Calculated properties

Al,Ta-codoped polar orthorhombic Hf0.5Zr0.5O2 (Pca2₁) with 3.12% Al and 3.12% Ta on the cation sites, 0 GPa, one Hf15Zr15AlTaO64 quasirandom supercell, spatially uniform +P to −P switching, tetragonal pathway by r2SCAN+rVV10 → mean anion displacement relative to the cations 0.545 Å, anion effective charge Z_eff averaged over its displacement -1.96 e
Y,Ta-codoped polar orthorhombic ZrO2 (Pca2₁) with 6.25% Y and 6.25% Ta on the cation sites, Zr28Y2Ta2O64 SQS (one configuration), (001) film strained biaxially by -2%, collective polarization reversal, o-t-o path by r2SCAN+rVV10 → mean anion displacement relative to the cations 0.602 Å, anion effective charge Z_eff averaged over its displacement -2.05 e
polar orthorhombic (Pca21) Hf0.75Zr0.25O2 with uncompensated vacancies on 1.56% of the O sites, stress-free, one quasi-random Hf24Zr8O63 cell, uniform polarization reversal through the tetragonal structure by r2SCAN+rVV10 → mean anion displacement relative to the cations 0.589 Å, anion effective charge Z_eff averaged over its displacement -1.95 e
AlN (wurtzite), Be content 4.17% and Hf content 4.17% of cation sites, zero external stress, single Al44Be2Hf2N48 SQS cell, concerted ferroelectric switching via layered hexagonal geometry by r2SCAN+rVV10 → mean anion displacement relative to the cations 1.164 Å, anion effective charge Z_eff averaged over its displacement -2.97 e
Gd-doped polar orthorhombic ZrO2 (Pca2₁) with Gd on 6.25% of cation sites and charge-compensating vacancies on 1.56% of O sites, zero stress, single Zr30Gd2O63 SQS cell, homogeneous polarization switching with polar and spacer layers interchanged by r2SCAN+rVV10 → mean anion displacement relative to the cations 0.524 Å, anion effective charge Z_eff averaged over its displacement -1.98 e
In-doped wurtzite Al0.75Sc0.25N with In on 12.5% of cation sites, zero external stress, single Al30Sc12In6N48 SQS cell, concerted ferroelectric switching via layered hexagonal geometry by r2SCAN+rVV10 → mean anion displacement relative to the cations 1.143 Å, anion effective charge Z_eff averaged over its displacement -3.00 e
Pca2_1 ZrO2:Al with 6.25% Al on the cation sublattice and 1.56% compensating plus 1.56% uncompensated V_O on the O sublattice, unstressed, one Zr30Al2O62 SQS, uniform polarization inversion, SA-type oxygen displacement across the cation planes, Pbcm structure on the path by r2SCAN+rVV10 → mean anion displacement relative to the cations 0.766 Å, anion effective charge Z_eff averaged over its displacement -2.02 e
Nb,N-codoped polar orthorhombic HfO2 (Pca2₁) with Nb on 6.25% of cation sites and N on 3.12% of anion sites, 0 GPa, one Hf30Nb2O62N2 quasirandom supercell, spatially uniform +P to −P switching, tetragonal pathway by r2SCAN+rVV10 (remark: the tetragonal structure is distorted) → mean anion displacement relative to the cations 0.566 Å, anion effective charge Z_eff averaged over its displacement -1.95 e
GaN (wurtzite), Mg content 8.33% and Zr content 8.33% of cation sites, zero external stress, single Ga40Mg4Zr4N48 SQS cell, concerted ferroelectric switching via layered hexagonal geometry by r2SCAN+rVV10 → mean anion displacement relative to the cations 1.235 Å, anion effective charge Z_eff averaged over its displacement -2.99 e
HfO2 in space group Pca2₁ (No. 29), film orientation (011), biaxial strain +1%, switching mode uniform, path via tetragonal by r2SCAN+rVV10 (remark: the tetragonal structure is no minimum here, so the path may pass by others) → mean anion displacement relative to the cations 0.556 Å, anion effective charge Z_eff averaged over its displacement -1.93 e
Ta,N-codoped polar orthorhombic Hf0.5Zr0.5O2 (Pca2₁) with Ta on 3.12% of cation sites and N on 1.56% of anion sites, zero stress, single Zr16Hf15TaO63N SQS cell, homogeneous polarization switching with polar and spacer layers interchanged by r2SCAN+rVV10 → mean anion displacement relative to the cations 0.571 Å, anion effective charge Z_eff averaged over its displacement -1.97 e
Fe-doped polar orthorhombic Hf0.5Zr0.5O2 (Pca2₁) with Fe on 18.8% of cation sites and charge-compensating vacancies on 4.69% of O sites, 0 GPa, one Hf13Zr13Fe6O61 quasirandom supercell, spatially uniform +P to −P switching, tetragonal pathway by r2SCAN+rVV10 (remark: an electronic state is unsure; the tetragonal structure is no minimum here, so the path may pass by others) → mean anion displacement relative to the cations 0.483 Å, anion effective charge Z_eff averaged over its displacement -1.94 e
Al-doped polar orthorhombic HfO2 (Pca2₁) with Al on 6.25% of cation sites and charge-compensating vacancies on 1.56% of O sites, Hf30Al2O63 SQS (one configuration), (111) film strained biaxially by 0%, collective polarization reversal, o-t-o path by r2SCAN+rVV10 (remark: the tetragonal structure is distorted) → mean anion displacement relative to the cations 0.475 Å, anion effective charge Z_eff averaged over its displacement -1.94 e
polar orthorhombic (Pca21) ZrO2 with Lu on 6.25% of the cation sites and compensating vacancies on 1.56% of the O sites, stress-free, one quasi-random Zr30Lu2O63 cell, uniform polarization reversal through the tetragonal structure by r2SCAN+rVV10 → mean anion displacement relative to the cations 0.536 Å, anion effective charge Z_eff averaged over its displacement -1.97 e
Y-doped polar orthorhombic ZrO2 (Pca2₁) with Y on 6.25% of cation sites and charge-compensating vacancies on 1.56% of O sites, biaxially strained (-2%) (111) film, single Zr30Y2O63 SQS, coherent polarization reversal by exchange of the polar and nonpolar spacer layers by r2SCAN+rVV10 → mean anion displacement relative to the cations 0.559 Å, anion effective charge Z_eff averaged over its displacement -1.98 e
La,F-codoped polar orthorhombic HfO2 (Pca2₁) with La on 12.5% of cation sites and F on 6.25% of anion sites, unstressed, one Hf28La4O60F4 SQS, uniform polarization inversion, SA-type oxygen displacement across the cation planes, Pbcm structure on the path by r2SCAN+rVV10 → mean anion displacement relative to the cations 0.747 Å, anion effective charge Z_eff averaged over its displacement -1.90 e
Hf0.5Zr0.5O2 in the polar orthorhombic Pca2_1 structure doped with Ge at 3.12% of cation sites and containing uncompensated O vacancies at 1.56% of O sites, zero stress, single Zr16Hf15GeO63 SQS cell, homogeneous polarization switching with polar and spacer layers interchanged by r2SCAN+rVV10 → mean anion displacement relative to the cations 0.535 Å, anion effective charge Z_eff averaged over its displacement -1.95 e
Sc,Ta-codoped polar orthorhombic ZrO2 (Pca2₁) with 3.12% Sc and 3.12% Ta on the cation sites, zero stress, single Zr30ScTaO64 SQS cell, homogeneous polarization switching with polar and spacer layers interchanged by r2SCAN+rVV10 → mean anion displacement relative to the cations 0.573 Å, anion effective charge Z_eff averaged over its displacement -1.97 e
Sc-doped polar orthorhombic ZrO2 (Pca2₁) with Sc on 6.25% of cation sites and charge-compensating vacancies on 1.56% of O sites, (001)-oriented film at +2% epitaxial strain, biaxial, one Zr30Sc2O63 special quasirandom structure, uniform switching through the Pbcm phase, oxygen ions passing through the cation planes by r2SCAN+rVV10 → mean anion displacement relative to the cations 0.741 Å, anion effective charge Z_eff averaged over its displacement -2.07 e
Ca-doped polar orthorhombic HfO2 (Pca2₁) with Ca on 3.12% of cation sites and charge-compensating vacancies on 1.56% of O sites, biaxially strained (+1%) (111) film, single Hf31CaO63 SQS, coherent polarization reversal by exchange of the polar and nonpolar spacer layers by r2SCAN+rVV10 → mean anion displacement relative to the cations 0.530 Å, anion effective charge Z_eff averaged over its displacement -1.95 e
orthorhombic Pca2_1 HfO2:Zr with Zr on 25% of cation sites and the dopants put into adjacent cation planes in turn, the planes normal to the polar phase's c axis, crossing pathway (O through the cation planes, via Pbcm), uniform ferroelectric switching in a Hf24Zr8O64 supercell at zero stress by r2SCAN+rVV10 → mean anion displacement relative to the cations 0.691 Å, anion effective charge Z_eff averaged over its displacement -2.04 e
wurtzite AlN with In on 33.3% of the cation sites, (0001) film at -1% biaxial strain, one quasi-random Al32In16N48 cell, uniform polarization reversal through the layered hexagonal structure by r2SCAN+rVV10 → mean anion displacement relative to the cations 1.297 Å, anion effective charge Z_eff averaged over its displacement -2.94 e
Pca2₁ Hf0.5Zr0.5O2 with 6.25% Si on the cation sites, unstressed, one Hf15Zr15Si2O64 SQS, uniform polarization inversion, SA-type oxygen displacement across the cation planes, Pbcm structure on the path by r2SCAN+rVV10 → mean anion displacement relative to the cations 0.833 Å, anion effective charge Z_eff averaged over its displacement -2.04 e
Mg-doped polar orthorhombic ZrO2 (Pca2₁) with Mg on 3.12% of cation sites and charge-compensating vacancies on 1.56% of O sites, unstressed, one Zr31MgO63 SQS, uniform polarization inversion, SA-type oxygen displacement across the cation planes, Pbcm structure on the path by r2SCAN+rVV10 → mean anion displacement relative to the cations 0.707 Å, anion effective charge Z_eff averaged over its displacement -1.99 e
Dy-doped wurtzite GaN with Dy on 16.7% of cation sites, zero external stress, single Ga40Dy8N48 SQS cell, concerted ferroelectric switching via layered hexagonal geometry by r2SCAN+rVV10 → mean anion displacement relative to the cations 1.242 Å, anion effective charge Z_eff averaged over its displacement -2.99 e
Pca2_1 Hf0.5Zr0.5O2:(Y,Ce) with 12.5% Y and 6.25% Ce on the cation sublattice and 3.12% charge-compensating V_O on the O sublattice, unstressed, one Hf13Zr13Y4Ce2O62 SQS, uniform polarization inversion, SA-type oxygen displacement across the cation planes, Pbcm structure on the path by r2SCAN+rVV10 (remark: the polar phase is strongly distorted; a more distorted form of the stress-free polar phase is lower) → mean anion displacement relative to the cations 0.844 Å, anion effective charge Z_eff averaged over its displacement -1.98 e
vacancy-compensated Sr-doped Pca2₁ HfO2 (Sr on 6.25% of cation sites, vacancies on 3.12% of O sites) with the dopants filling adjacent cation planes normal to b in turn, σ = 0, Hf30Sr2O62 cell, uniform +P → tetragonal → −P switching by r2SCAN+rVV10 (remark: the tetragonal structure is no minimum here, so the path may pass by others) → mean anion displacement relative to the cations 0.484 Å, anion effective charge Z_eff averaged over its displacement -1.95 e
Zn-doped polar orthorhombic Hf0.5Zr0.5O2 (Pca2₁) with Zn on 3.12% of cation sites and charge-compensating vacancies on 1.56% of O sites, unstressed, one Zr16Hf15ZnO63 SQS, uniform polarization inversion, SA-type oxygen displacement across the cation planes, Pbcm structure on the path by r2SCAN+rVV10 → mean anion displacement relative to the cations 0.706 Å, anion effective charge Z_eff averaged over its displacement -2.01 e
GaN (wurtzite), Ca content 12.5% and Zr content 12.5% of cation sites, zero external stress, single Ga36Ca6Zr6N48 SQS cell, concerted ferroelectric switching via layered hexagonal geometry by r2SCAN+rVV10 → mean anion displacement relative to the cations 1.211 Å, anion effective charge Z_eff averaged over its displacement -3.03 e
Pca2_1 ZrO2:(Al,Sc) with 3.12% Al and 3.12% Sc on the cation sublattice and 1.56% charge-compensating V_O on the O sublattice, unstressed, one Zr30AlScO63 SQS, uniform polarization inversion, SA-type oxygen displacement across the cation planes, Pbcm structure on the path by r2SCAN+rVV10 → mean anion displacement relative to the cations 0.727 Å, anion effective charge Z_eff averaged over its displacement -2.01 e
Pca2₁ HfO2 with 6.25% Ce on the cation sites, Hf30Ce2O64 SQS (one configuration), (111) film strained biaxially by -2%, collective polarization reversal, o-t-o path by r2SCAN+rVV10 (remark: the tetragonal structure is distorted) → mean anion displacement relative to the cations 0.585 Å, anion effective charge Z_eff averaged over its displacement -1.95 e
polar orthorhombic (Pca21) HfO2 with La on 3.12% of the cation sites, Al on 3.12% of the cation sites and compensating vacancies on 1.56% of the O sites, stress-free, one quasi-random Hf30LaAlO63 cell, uniform polarization reversal with the polar and spacer layers swapping roles by r2SCAN+rVV10 → mean anion displacement relative to the cations 0.519 Å, anion effective charge Z_eff averaged over its displacement -1.95 e